Relaxed structures from a DFT study of these cases:
- an O vacancy with added N near the interface of monoclinic HfO2(001) on amorphous SiO2
- an O vacancy near the interface of monoclinic HfO2(001) on amorphous SiO2

They can include metastable forms and reference structures, such as a clean host or a free molecule. Learned potentials proposed many of the starting structures, and made any amorphous part.

A periodic cell (Hf50NO177Si39, charge +4, net moment 1 μB), relaxed in r2SCAN:
267
Lattice="11.4649 0 0 0.1224 11.5557 0 0 0 26.6217" pbc="T T T"
O 0.533 4.106 0.019
O 3.414 11.326 0.045
O 10.489 1.86 0.088
O 1.273 6.731 0.145
O 2.892 8.669 0.106
O 7.936 8.817 0.116
O 6.133 4.171 0.268
O 2.745 2.286 0.488
O 9.649 5.269 0.534
O 0.566 9.306 0.46
O 7.351 0.333 0.642
O 5.323 7.019 0.732
Hf 5.466 11.394 0.792
Hf 9.971 8.984 0.972
Hf 3.426 6.816 1.11
Hf 0.777 2.236 1.187
Hf 7.748 4.461 1.201
Hf 9.201 0.775 1.415
Hf 4.717 3.203 1.352
Hf 2.351 10.111 1.543
Hf 0.099 5.548 1.575
Hf 6.781 7.923 1.628
O 8.264 2.624 1.747
O 3.588 4.883 1.724
O 1.156 0.309 1.756
O 5.864 9.686 1.877
O 10.664 7.345 1.991
O 5.479 1.421 2.321
O 7.723 6.135 2.425
O 10.138 10.659 2.405
O 0.893 3.76 2.527
O 3.265 8.36 2.577
O 10.77 1.725 2.706
O 8.595 8.634 2.692
O 3.908 10.98 2.661
O 6.289 3.989 2.791
O 1.712 6.277 2.76
O 8.121 0.523 3.235
O 3.555 2.841 3.21
O 10.323 5.103 3.204
O 1.246 9.736 3.272
O 5.864 7.549 3.462
Hf 7.135 2.269 3.665
Hf 2.613 4.593 3.686
Hf 9.476 6.959 3.696
Hf 4.844 9.329 3.732
Hf 0.314 11.547 3.658
Hf 3.958 1.043 4.018
Hf 10.844 3.336 4.146
Hf 1.746 7.921 4.147
Hf 8.649 10.272 4.083
Hf 6.308 5.657 4.156
O 1.932 0.77 4.379
O 6.64 10.003 4.449
O 8.84 3.024 4.473
O 4.306 5.38 4.451
O 11.207 7.542 4.553
O 5.848 1.304 5.005
O 10.53 10.535 5.04
O 1.299 3.621 5.082
O 8.212 5.918 5.099
O 3.635 8.239 5.148
O 11.137 1.456 5.309
O 8.925 8.378 5.346
O 4.348 10.717 5.305
O 6.588 3.772 5.361
O 2.044 6.066 5.389
O 3.578 2.034 5.882
O 10.481 4.375 5.933
O 1.343 8.953 5.926
O 8.256 11.301 5.895
O 5.943 6.579 6.035
Hf 1.579 1.721 6.267
Hf 8.46 4.053 6.329
Hf 10.819 8.622 6.329
Hf 6.259 10.956 6.279
Hf 3.914 6.356 6.359
Hf 9.875 0.417 6.691
Hf 5.297 2.749 6.692
Hf 3.093 9.649 6.734
Hf 0.762 5.047 6.763
Hf 7.676 7.345 6.779
O 2.11 11.431 7.017
O 8.944 2.239 7.114
O 4.342 4.529 7.118
O 6.702 9.123 7.096
O 11.298 6.842 7.215
O 6.189 1.05 7.639
O 10.85 10.28 7.632
O 1.635 3.337 7.699
O 8.558 5.636 7.786
O 3.985 7.946 7.757
O 0.073 1.284 7.924
O 4.76 10.521 7.91
O 6.979 3.634 7.973
O 2.421 5.907 8.036
O 9.336 8.194 7.993
O 8.78 0.088 8.494
O 4.259 2.433 8.519
O 2.002 9.302 8.521
O 11.114 4.684 8.594
O 6.654 7.032 8.686
Hf 7.851 1.868 8.87
Hf 5.638 8.808 8.936
Hf 1.06 11.109 8.863
Hf 3.312 4.203 8.954
Hf 10.22 6.498 9.003
Hf 4.662 0.599 9.274
Hf 0.162 2.87 9.33
Hf 9.354 9.849 9.325
Hf 7.059 5.195 9.431
Hf 2.474 7.549 9.436
O 2.67 0.283 9.639
O 9.606 2.439 9.848
O 7.366 9.518 9.751
O 5.061 4.897 9.863
O 0.484 7.086 9.908
O 11.24 10.107 10.187
O 6.55 0.843 10.25
O 2.002 3.199 10.299
O 4.4 7.732 10.384
O 0.426 0.99 10.535
O 7.308 3.293 10.503
O 8.933 5.419 10.519
O 5.099 10.228 10.501
O 9.61 7.967 10.629
O 2.782 5.605 10.663
O 4.287 1.642 11.059
O 2.085 8.748 11.15
O 8.945 10.956 11.122
O 11.241 3.856 11.207
Hf 2.283 1.187 11.53
Hf 9.235 3.55 11.512
O 6.657 6.166 11.516
Hf 7.019 10.537 11.577
Hf 4.652 5.909 11.657
Hf 0.114 8.223 11.687
Hf 6.082 2.243 11.794
Hf 10.742 11.494 11.839
Hf 3.853 9.426 11.914
Hf 1.524 4.563 11.977
Hf 8.376 7.191 12.07
O 2.987 11.092 12.282
O 7.494 8.818 12.444
O 4.957 3.881 12.525
O 9.627 1.629 12.74
O 1.315 6.793 12.687
O 10.967 9.765 12.686
O 7.175 0.773 12.841
O 2.468 2.89 12.845
O 7.703 3.186 13.001
O 10.239 7.032 13.008
O 3.941 7.61 12.979
O 0.697 0.612 13.129
O 5.438 10.533 13.059
O 3.136 5.313 13.315
O 9.997 4.441 13.398
N 11.359 4.852 13.526
O 4.729 1.603 13.583
Si 8.259 1.768 13.625
Si 3.929 3.103 13.574
Si 2.642 6.833 13.638
Si 5.014 0.06 14.243
Si 10.153 5.938 14.309
O 1.605 9.787 14.264
Si 0.843 11.259 14.469
O 8.578 6.536 14.646
O 10.779 10.983 14.993
O 3.811 3.466 15.093
O 2.306 7.381 15.112
O 3.91 11.036 15.068
O 8.198 1.72 15.235
O 6.159 0.251 15.343
O 9.003 9.01 15.546
Si 1.623 8.787 15.569
O 1.51 0.396 15.715
O 10.666 5.564 15.803
O 11.528 8.609 15.945
Si 8.388 7.56 15.962
Si 10.365 9.764 15.997
Si 6.898 1.385 16.221
Si 2.907 11.133 16.327
O 5.988 2.728 16.392
O 6.861 7.696 16.398
Si 4.596 3.572 16.501
O 4.776 5.157 16.724
O 2.451 9.604 16.702
O 9.166 6.971 17.259
Si 10.428 5.961 17.373
O 10.26 10.387 17.457
O 3.447 0.343 17.561
O 3.561 2.99 17.575
O 4.662 7.685 17.65
O 7.244 0.761 17.663
Si 6.178 8.27 17.769
O 6.462 9.852 17.792
Si 4.303 6.12 17.947
O 0.294 6.71 17.862
O 2.746 5.961 18.271
Si 3.126 1.694 18.419
O 10.166 4.751 18.434
Si 7.111 11.05 18.685
O 1.556 1.71 18.755
Si 1.383 6.38 19.009
Si 10.148 10.593 19.052
O 5.181 5.598 19.201
O 6.759 7.692 19.181
O 8.549 10.682 19.358
O 10.82 0.368 19.495
O 4.059 1.705 19.717
O 10.892 9.348 19.789
O 6.007 11.337 19.832
Si 0.455 1.469 19.923
Si 10.853 4.4 19.897
O 0.81 5.182 19.934
O 1.58 7.714 19.872
O 11.1 2.834 20.125
Si 6.274 6.418 20.052
O 7.54 5.493 20.389
Si 0.824 8.966 20.523
O 1.901 10.182 20.505
Si 4.921 0.756 20.689
O 9.924 4.877 21.142
O 1.274 1.035 21.278
O 5.961 1.684 21.508
O 5.522 6.789 21.462
O 3.788 -0.001 21.61
Si 2.3 11.279 21.638
Si 8.417 5.034 21.662
O 5.236 4.162 21.973
O 0.484 8.616 22.077
O 7.786 3.624 22.229
Si 6.294 2.991 22.368
Si 5.062 5.673 22.53
O 8.313 6.208 22.814
O 3.563 5.829 23.093
O 1.802 10.655 23.087
Si 0.799 9.406 23.432
O 6.043 2.501 23.912
O 5.966 5.796 23.878
Si 7.338 6.594 24.053
O 10.885 9.87 24.135
O 10.043 0.728 24.348
O 1.647 4.732 24.313
O 6.989 8.15 24.327
O 11.231 2.981 24.378
Si 3.169 5.138 24.489
O 1.412 8.393 24.55
O 8.297 10.335 24.47
O 3.5 1.472 24.552
O 10.635 5.481 24.738
Si 9.783 10.785 24.824
Si 4.793 2.442 24.892
O 4.096 3.915 24.991
Si 0.28 4.362 25.027
Si 11.064 1.619 25.173
Si 7.269 9.405 25.309
O 8.068 6.047 25.419
O 1.091 1.054 25.641
O 3.277 6.23 25.724
Si 9.643 6.195 25.784
O 6.02 10.303 25.806
Si 2.724 1.104 25.922
O 10.151 7.688 26.021
Si 1.417 8.258 26.136
O 5.167 1.829 26.372
O 9.835 10.82 26.478

A periodic cell (Hf50NO177Si39, charge +4, net moment 1 μB), relaxed in r2SCAN:
267
Lattice="11.4649 0 0 0.1224 11.5557 0 0 0 26.6217" pbc="T T T"
O 0.528 4.073 0.017
O 10.479 1.804 0.079
O 1.269 6.71 0.128
O 2.931 8.637 0.093
O 7.936 8.806 0.09
O 3.439 11.313 0.069
O 6.116 4.142 0.282
O 2.773 2.279 0.515
O 9.66 5.252 0.536
O 0.612 9.261 0.481
O 7.449 0.219 0.608
Hf 5.676 11.375 0.642
O 5.356 6.988 0.734
Hf 9.989 8.991 0.942
Hf 3.469 6.799 1.11
Hf 0.768 2.207 1.183
Hf 7.738 4.464 1.194
Hf 9.117 0.763 1.371
Hf 4.71 3.163 1.37
Hf 2.406 10.106 1.529
Hf 0.101 5.531 1.569
Hf 6.788 7.951 1.613
O 1.173 0.287 1.757
O 8.287 2.662 1.788
O 3.601 4.873 1.753
O 5.837 9.695 1.871
O 10.667 7.33 1.987
O 5.463 1.429 2.367
O 7.731 6.145 2.416
O 10.124 10.663 2.387
O 0.899 3.76 2.52
O 3.278 8.339 2.579
O 10.809 1.73 2.72
O 8.596 8.639 2.681
O 6.287 4.006 2.8
O 1.704 6.276 2.766
O 3.847 10.941 2.775
O 3.528 2.832 3.233
O 10.327 5.096 3.212
O 8.138 0.537 3.273
O 1.24 9.717 3.263
O 5.871 7.551 3.462
Hf 7.127 2.266 3.647
Hf 0.315 11.532 3.626
Hf 2.609 4.586 3.675
Hf 9.474 6.955 3.664
Hf 4.842 9.332 3.733
Hf 3.964 1.03 4.008
Hf 10.843 3.322 4.126
Hf 6.303 5.663 4.132
Hf 1.742 7.923 4.124
Hf 8.654 10.275 4.058
O 1.92 0.765 4.396
O 6.643 10.015 4.447
O 8.841 3.02 4.492
O 4.3 5.386 4.459
O 11.205 7.54 4.555
O 5.853 1.288 5.035
O 10.531 10.52 5.037
O 1.289 3.607 5.088
O 8.202 5.911 5.084
O 3.628 8.225 5.157
O 11.126 1.448 5.323
O 8.918 8.367 5.333
O 4.354 10.696 5.35
O 6.576 3.76 5.366
O 2.035 6.051 5.404
O 3.577 2.019 5.898
O 1.344 8.95 5.936
O 8.266 11.276 5.922
O 10.482 4.37 5.951
O 5.938 6.566 6.043
Hf 1.58 1.715 6.245
Hf 8.46 4.047 6.301
Hf 3.914 6.349 6.344
Hf 10.816 8.625 6.299
Hf 6.265 10.949 6.275
Hf 9.873 0.422 6.672
Hf 5.308 2.716 6.676
Hf 0.759 5.036 6.747
Hf 7.678 7.338 6.741
Hf 3.097 9.633 6.729
O 2.103 11.42 7.04
O 8.953 2.246 7.14
O 4.33 4.504 7.116
O 6.675 9.099 7.088
O 11.304 6.837 7.215
O 10.852 10.287 7.641
O 6.202 1.035 7.664
O 1.625 3.337 7.703
O 8.547 5.641 7.752
O 3.979 7.938 7.773
O 0.069 1.297 7.944
O 4.757 10.51 7.934
O 6.971 3.616 7.978
O 9.332 8.203 7.97
O 2.418 5.903 8.055
O 8.817 0.118 8.521
O 4.248 2.398 8.527
O 1.994 9.282 8.559
O 11.132 4.683 8.655
O 6.645 7.025 8.692
Hf 1.061 11.101 8.838
Hf 7.872 1.88 8.886
Hf 3.294 4.163 8.895
Hf 5.633 8.79 8.915
Hf 10.229 6.505 8.971
Hf 4.681 0.574 9.273
Hf 0.103 2.844 9.341
Hf 9.342 9.858 9.284
Hf 7.044 5.178 9.372
Hf 2.439 7.526 9.44
O 2.68 0.212 9.664
O 7.365 9.561 9.684
O 5.02 4.879 9.847
O 9.599 2.482 9.914
O 0.47 7.109 9.947
O 11.246 10.075 10.21
O 6.557 0.834 10.265
O 1.998 3.103 10.284
O 8.909 5.45 10.405
O 4.369 7.68 10.429
O 0.422 0.964 10.525
O 7.295 3.309 10.54
O 5.108 10.179 10.521
O 9.611 7.984 10.595
O 2.729 5.541 10.7
O 4.281 1.579 11.092
O 8.953 10.94 11.121
O 2.078 8.657 11.246
O 11.244 3.796 11.426
Hf 2.3 1.08 11.527
O 6.631 6.082 11.467
Hf 9.159 3.653 11.627
Hf 4.659 5.871 11.608
Hf 11.49 8.463 11.609
Hf 7.04 10.464 11.572
Hf 10.569 0.079 11.843
Hf 6.089 2.193 11.793
Hf 1.631 4.331 11.903
Hf 3.896 9.374 11.941
Hf 8.393 7.058 11.955
O 7.431 8.685 12.305
O 2.993 11.008 12.329
O 4.884 3.84 12.541
O 10.963 9.938 12.729
O 9.612 1.71 12.82
O 7.197 0.69 12.862
O 2.493 2.761 12.899
N 0.618 6.068 12.888
O 7.584 3.105 13.044
O 0.718 0.634 13.114
O 9.235 5.117 13.051
O 10.212 7.334 13.119
O 4.045 7.612 13.104
O 5.474 10.461 13.085
O 1.234 7.17 13.155
O 2.991 5.38 13.346
O 4.774 1.525 13.626
Si 3.96 2.978 13.61
Si 8.209 1.73 13.671
Si 2.85 6.878 13.897
Si 9.756 6.125 14.201
O 1.614 9.793 14.33
Si 5.197 11.533 14.281
Si 0.887 11.295 14.468
O 8.37 6.829 14.708
O 3.787 3.455 15.092
O 3.978 10.927 15.102
O 10.852 11.069 15.082
O 8.184 1.725 15.281
O 2.454 7.47 15.325
O 6.191 0.229 15.395
O 10.561 5.518 15.464
O 1.632 0.489 15.632
Si 1.641 8.866 15.685
O 9 9.202 15.711
O 11.544 8.682 16.042
Si 8.383 7.747 16.075
Si 10.417 9.88 16.106
Si 6.876 1.411 16.26
Si 2.966 11.202 16.329
O 5.955 2.753 16.381
Si 4.573 3.614 16.503
O 6.894 7.793 16.6
O 4.745 5.215 16.66
O 2.424 9.733 16.804
Si 10.488 5.877 17.116
O 9.312 6.988 17.166
O 3.549 0.46 17.506
O 0.463 6.481 17.478
O 3.553 3.079 17.616
O 10.354 10.505 17.561
O 7.202 0.85 17.728
O 4.63 7.75 17.667
O 6.369 9.969 17.832
Si 4.335 6.164 17.926
Si 6.113 8.389 17.888
O 10.201 4.714 18.228
O 2.808 5.963 18.322
Si 3.141 1.746 18.427
O 1.565 1.647 18.724
Si 7.061 11.132 18.736
Si 1.364 6.416 18.828
O 5.269 5.638 19.125
Si 10.113 10.684 19.144
O 6.656 7.854 19.323
O 8.504 10.741 19.371
O 1.418 7.852 19.529
O 10.757 0.465 19.596
O 4.037 1.749 19.747
Si 10.829 4.451 19.754
O 0.717 5.336 19.83
Si 0.47 1.513 19.925
O 10.795 9.441 19.927
O 5.968 11.376 19.89
O 11.19 2.924 20.036
Si 6.232 6.493 20.091
O 7.512 5.593 20.396
Si 0.797 8.995 20.466
O 1.863 10.224 20.462
Si 4.876 0.791 20.736
O 9.869 4.88 20.981
O 1.278 1.083 21.28
O 5.413 6.795 21.467
O 3.744 0.011 21.625
O 5.922 1.699 21.552
Si 8.409 5.047 21.616
Si 2.257 11.291 21.632
O 5.207 4.172 21.974
O 0.638 8.49 22.004
O 7.771 3.635 22.161
Si 6.282 3.019 22.379
Si 5.031 5.672 22.558
O 8.373 6.173 22.807
O 1.739 10.635 23.049
O 3.549 5.829 23.152
Si 0.793 9.33 23.371
O 6.069 2.544 23.929
O 6.002 5.782 23.851
Si 7.384 6.562 24.037
O 10.809 9.735 23.952
O 10.141 0.633 24.297
O 1.643 4.639 24.299
O 7.077 8.122 24.27
O 11.189 2.939 24.386
Si 3.141 5.105 24.528
O 1.415 8.39 24.544
O 8.293 10.357 24.473
O 3.53 1.464 24.575
O 10.65 5.455 24.736
Si 9.825 10.7 24.768
Si 4.816 2.445 24.908
O 4.106 3.908 25.014
Si 0.27 4.311 25.025
Si 11.076 1.563 25.174
Si 7.27 9.385 25.267
O 8.084 6.001 25.411
O 1.123 1.071 25.669
O 5.941 10.175 25.699
O 3.22 6.185 25.761
Si 9.658 6.169 25.783
Si 2.76 1.09 25.954
O 10.157 7.664 26.013
Si 1.454 8.242 26.13
O 5.211 1.806 26.37
O 9.982 10.717 26.399

A periodic cell (Hf50NO177Si39, charge +4, net moment 1 μB), relaxed in r2SCAN:
267
Lattice="11.4649 0 0 0.1224 11.5557 0 0 0 26.6217" pbc="T T T"
O 0.536 4.093 0.021
O 3.43 11.323 0.049
O 10.501 1.836 0.082
O 1.28 6.724 0.146
O 2.9 8.663 0.105
O 7.941 8.805 0.107
O 6.143 4.17 0.274
O 2.761 2.283 0.494
O 9.652 5.262 0.522
O 0.575 9.296 0.459
O 7.365 0.315 0.638
O 5.324 7.013 0.73
Hf 5.479 11.387 0.791
Hf 9.976 8.975 0.964
Hf 3.43 6.808 1.113
Hf 0.787 2.226 1.187
Hf 7.76 4.451 1.203
Hf 9.211 0.764 1.408
Hf 4.725 3.197 1.356
Hf 2.358 10.102 1.544
Hf 0.102 5.54 1.574
Hf 6.783 7.918 1.622
O 8.27 2.61 1.745
O 3.595 4.876 1.73
O 1.165 0.3 1.758
O 5.863 9.679 1.877
O 10.665 7.334 1.986
O 5.483 1.411 2.324
O 7.725 6.13 2.415
O 10.143 10.651 2.397
O 0.897 3.751 2.528
O 3.266 8.351 2.581
O 10.776 1.717 2.705
O 8.597 8.63 2.684
O 3.909 10.97 2.671
O 6.296 3.978 2.794
O 1.711 6.268 2.767
O 8.129 0.516 3.235
O 3.56 2.833 3.215
O 10.322 5.093 3.199
O 1.251 9.729 3.276
O 5.868 7.543 3.462
Hf 7.138 2.257 3.667
Hf 2.613 4.583 3.691
Hf 9.474 6.953 3.687
Hf 4.845 9.321 3.737
Hf 0.318 11.539 3.659
Hf 3.956 1.034 4.024
Hf 10.845 3.329 4.147
Hf 8.649 10.264 4.08
Hf 6.302 5.649 4.152
Hf 1.747 7.913 4.153
O 1.931 0.766 4.384
O 6.639 10.007 4.444
O 8.842 3.016 4.473
O 4.302 5.373 4.455
O 11.206 7.538 4.551
O 5.848 1.294 5.01
O 10.529 10.53 5.037
O 1.299 3.612 5.086
O 8.206 5.913 5.081
O 3.635 8.229 5.155
O 11.137 1.452 5.312
O 8.92 8.371 5.331
O 4.344 10.705 5.314
O 6.585 3.76 5.367
O 2.041 6.058 5.403
O 3.578 2.021 5.891
O 10.482 4.371 5.939
O 1.343 8.943 5.938
O 8.258 11.287 5.906
O 5.936 6.56 6.035
Hf 1.577 1.722 6.274
Hf 8.457 4.052 6.327
Hf 10.813 8.621 6.322
Hf 6.256 10.949 6.285
Hf 3.912 6.346 6.37
Hf 9.871 0.426 6.692
Hf 5.303 2.73 6.699
Hf 3.093 9.636 6.745
Hf 0.754 5.047 6.776
Hf 7.67 7.341 6.762
O 2.097 11.42 7.021
O 8.948 2.249 7.126
O 4.332 4.511 7.123
O 6.673 9.105 7.079
O 11.301 6.845 7.218
O 6.193 1.037 7.648
O 10.85 10.284 7.63
O 1.626 3.338 7.702
O 8.544 5.641 7.749
O 3.977 7.936 7.765
O 0.069 1.3 7.934
O 4.751 10.512 7.916
O 6.974 3.621 7.985
O 9.325 8.204 7.963
O 2.416 5.899 8.061
O 8.811 0.118 8.51
O 4.251 2.411 8.525
O 11.125 4.695 8.636
O 2.004 9.291 8.562
O 6.641 7.03 8.682
Hf 7.88 1.888 8.906
Hf 3.291 4.171 8.94
Hf 5.624 8.793 8.933
Hf 1.055 11.109 8.853
Hf 10.207 6.517 9.004
Hf 4.679 0.58 9.281
Hf 9.339 9.851 9.306
Hf 0.112 2.869 9.364
Hf 7.037 5.191 9.413
Hf 2.434 7.528 9.468
O 2.676 0.245 9.639
O 7.353 9.565 9.685
O 9.601 2.482 9.899
O 5.017 4.888 9.861
O 0.461 7.099 9.947
O 11.238 10.095 10.189
O 6.563 0.844 10.253
O 1.996 3.136 10.296
O 8.905 5.46 10.409
O 4.378 7.699 10.416
O 0.427 0.98 10.511
O 7.299 3.315 10.544
O 5.097 10.199 10.51
O 9.582 7.995 10.583
O 2.732 5.566 10.709
O 4.287 1.594 11.078
O 8.948 10.943 11.12
O 2.074 8.639 11.256
O 11.25 3.812 11.372
Hf 2.292 1.13 11.52
O 6.633 6.084 11.497
Hf 9.177 3.668 11.642
Hf 11.485 8.423 11.639
Hf 7.035 10.466 11.58
Hf 4.66 5.876 11.652
Hf 10.577 0.084 11.829
Hf 6.099 2.199 11.801
Hf 3.876 9.39 11.937
Hf 1.605 4.429 11.973
Hf 8.412 7.071 12.061
O 7.422 8.701 12.33
O 2.975 11.033 12.284
O 4.92 3.833 12.537
O 11.009 9.967 12.707
O 9.618 1.713 12.81
O 7.2 0.695 12.858
O 2.494 2.808 12.875
O 9.367 5.101 13.023
O 1.169 6.884 12.992
O 10.26 7.412 12.986
O 0.723 0.672 13.104
O 7.597 3.113 13.053
O 3.95 7.606 13.051
O 5.454 10.472 13.071
O 3.096 5.337 13.332
N 0.44 5.716 13.395
O 4.758 1.528 13.608
Si 3.96 2.999 13.597
Si 8.22 1.732 13.668
Si 2.726 6.837 13.789
Si 10.131 6.097 14.093
O 1.607 9.798 14.286
Si 5.177 11.542 14.269
Si 0.874 11.299 14.438
O 8.617 6.825 14.577
O 10.834 11.082 15.043
O 3.788 3.421 15.094
O 3.959 10.932 15.086
O 2.351 7.426 15.228
O 8.191 1.698 15.277
O 6.18 0.214 15.378
O 1.606 0.461 15.634
O 10.594 5.474 15.551
Si 1.608 8.84 15.62
O 8.982 9.217 15.678
Si 8.442 7.703 15.95
O 11.509 8.677 15.975
Si 10.397 9.889 16.062
Si 6.884 1.378 16.251
Si 2.939 11.162 16.315
O 5.961 2.715 16.39
O 6.921 7.745 16.435
Si 4.579 3.573 16.5
O 4.762 5.168 16.661
O 2.409 9.676 16.753
O 9.287 6.995 17.143
Si 10.471 5.89 17.151
O 3.507 0.399 17.517
O 10.368 10.518 17.523
O 3.552 3.034 17.606
O 0.408 6.56 17.575
O 4.684 7.7 17.608
O 7.215 0.795 17.71
Si 6.189 8.305 17.772
O 6.43 9.892 17.801
Si 4.335 6.134 17.901
O 10.192 4.735 18.282
O 2.795 5.973 18.273
Si 3.137 1.708 18.419
O 1.565 1.65 18.745
Si 7.087 11.069 18.709
Si 1.373 6.406 18.862
O 5.231 5.598 19.131
Si 10.138 10.658 19.109
O 6.744 7.739 19.2
O 8.531 10.701 19.36
O 10.776 0.43 19.607
O 4.059 1.709 19.725
O 1.483 7.796 19.653
Si 10.843 4.442 19.781
O 0.762 5.28 19.844
Si 0.468 1.501 19.937
O 10.836 9.403 19.863
O 5.99 11.329 19.866
Si 6.265 6.438 20.03
O 11.162 2.9 20.064
O 7.521 5.511 20.37
Si 0.809 8.984 20.484
O 1.881 10.209 20.488
Si 4.909 0.76 20.709
O 9.902 4.892 21.028
O 1.289 1.074 21.293
O 5.478 6.785 21.426
O 5.956 1.684 21.523
O 3.774 0.004 21.624
Si 8.421 5.042 21.617
Si 2.285 11.291 21.636
O 5.234 4.159 21.965
O 0.568 8.552 22.04
O 7.794 3.634 22.197
Si 6.304 2.999 22.364
Si 5.058 5.672 22.513
O 8.339 6.21 22.78
O 3.567 5.824 23.1
O 1.778 10.648 23.072
Si 0.805 9.369 23.401
O 5.986 5.805 23.841
O 6.069 2.518 23.915
Si 7.362 6.595 24.021
O 10.865 9.812 24.071
O 10.091 0.692 24.33
O 1.665 4.699 24.32
O 7.011 8.149 24.307
O 11.229 2.969 24.38
Si 3.181 5.128 24.495
O 1.418 8.385 24.546
O 8.302 10.34 24.465
O 3.526 1.473 24.556
O 10.658 5.476 24.733
Si 9.805 10.753 24.799
Si 4.819 2.445 24.896
O 4.12 3.917 24.999
Si 0.29 4.346 25.028
Si 11.084 1.599 25.168
Si 7.28 9.4 25.298
O 8.086 6.04 25.385
O 1.115 1.054 25.642
O 3.277 6.222 25.728
Si 9.654 6.187 25.77
O 6.029 10.295 25.801
Si 2.747 1.104 25.925
O 10.16 7.68 26.015
Si 1.426 8.251 26.132
O 5.188 1.827 26.375
O 9.86 10.795 26.455
